With GLLB-SC, we obtain for ZnMoN₂ [P6₃/mmc] a theoretical bandgap energy of 0.5 eV.